DFT results

Calculations on the Mn–B complex (Mn$_{\mathrm{i}}$–B$_{\mathrm{Si}}$) in Si (charge 0, spin 2, about Cs symmetry, nucleus: Si with 4 Si at 2.35 to 2.46 Å and 1 Mn at 2.46 Å, 2.46 Å from the atom with the most spin, mean of 2 alike) with DFT-HSE06 (remark: the isotropic part lacks core polarization) yield a ²⁹Si a$_{iso}$ of 5.29 MHz and a ²⁹Si anisotropic HFCC A$_{aniso}$ (A∥ = A$_{iso}$ + 2A_aniso) of 1.39 MHz.